DFT results

* zinc-blende GaN: G0W0 with spin-orbit coupling calculated band gap Eg 3.37 eV [measured: band gap 3.3 eV (cubic)]
* MgRuSn2 in Cmcm, No. 63: DFT-r2SCAN incompressibility 93 GPa
* CuAuSe3 in C2/c: DFT-r2SCAN magnetic moment per atom 0.00 Bohr magnetons per atom
* CdSc2O4 in Fd-3m, No. 227: DFT-r2SCAN incompressibility 156 GPa
* In3AlN4 in Cm: DFT-HSE06 magnetic moment per atom 0.00 Bohr magnetons per atom
* CaAg2GeS4 in P-42m, No. 111: r²SCAN's bands fitted to HSE06's (with spin-orbit coupling) bandgap of the input band structure (HSE06 with SOC) 1.89 eV
* RbPt4Sn12 in Im-3, No. 204, (100) surface: DFT-r2SCAN work function Φ 4.01 eV
* AlSiCN in P3m1, No. 156: AMSET without the carriers' screening of phonons (r²SCAN's bands fitted to HSE06's, with spin-orbit coupling) ratio of POP to total scattering rate for holes in the pristine crystal at T = 600 K 75 %, ratio of the maximum p-type power factor along the best axis to the worst-axis power factor at the same carrier concentration (AMSET, 600 K) 14.0, peak thermoelectric power factor (PF) for holes along the most favorable axis calculated with AMSET at 600 K 20.2 μW/(cm K²), p-type conductivity at p = 10¹⁹ cm⁻³ and 600 K (AMSET) 22 S/cm, hole mobility at p = 10¹⁹ cm⁻³ and 600 K (AMSET) 13 cm² V⁻¹ s⁻¹